Computed values

We ran PBE+U on Cl substituting for S (site 3 of 3) in Zn4S3Se in Pm (16.7% Cl) and found that its computed widest gap near the Fermi level is 1.940 eV and its computed gap between filled and empty levels is 0.000 eV.

We ran PBE on Ni2Pd2Pt2Si3 in Amm2 and found that its mean distance from Ni to its 4 nearest neighbours is 2.583 Å.

We ran PBE+D3(BJ) on Sb substituting for S (site 2 of 3) in SnSSe in P3m1 (1 in 12) and found that its lattice constant a is 3.801 Å, its lattice constant c is 17.46 Å, its mean distance from the doped site to its 3 nearest neighbours is 2.753 Å and its change in volume per atom is 0.221 %.

We ran PBEsol on a neutral native gallium interstitial (Ga_i) in ordered Ga0.2Al0.8As in Imm2 (30-atom supercell, referenced to the pure elements) (remark: doubtful: it includes the strain energy of another functional's geometry) and found that its defect formation energy is 2.9 eV.

We ran rSCAN on BaSi (barium monosilicide) in Cmcm and found that its density of states at the Fermi level is 0.256 states/eV per atom.

When InGaAlAs3 in P3m1 is calculated with MACE-MPA-0+D3(BJ) (machine-learned potential), the lowest optical phonon at the zone centre (negative if imaginary) is 44.51 cm⁻¹.

When Ga3AlN2P2 in P3m1 is calculated with PBEsol, the elastic constant C33 is 244.1 GPa, the elastic constant C44 is 54.68 GPa, the Poisson's ratio (Hill average) is 0.270 and the Vickers hardness (empirical estimate) is 9.431 GPa.

We ran r²SCAN on La2ScAlO6 (11-20) in R-3 (8.3 Å thick film) (remark: doubtful: it includes the strain energy of another functional's geometry) and found that its surface energy is 1.3 J/m².

We ran LDA on Li substituting for Mg in CaMg2S3O12 in P63/m (1 in 4) (remark: doubtful: it includes the strain energy of another functional's geometry) and found that its substitution energy is 4.0 eV.

When Rh2CdPbGe2 in Cm is calculated with SevenNet-0 (machine-learned potential), the shear modulus (Hill average) is 14.14 GPa, the Young's modulus (Hill average) is 40.48 GPa and the highest zone-centre vibration of the computed cell is 209.7 cm⁻¹.

When a neutral native germanium interstitial (Ge_i) in ordered Ge0.25Si0.75 in R3m (biaxial ε_∥ = +1% in (0001) ({111} in cubic indices), 52 atoms/cell) is calculated with PW91, the computed widest gap near the Fermi level is 0.504 eV and the computed gap between filled and empty levels is 0.000 eV.

When Al2CTe (11-20) in R3m (9.2 Å thick film) is calculated with HSE06@PBE, the computed smallest direct gap is 1.358 eV.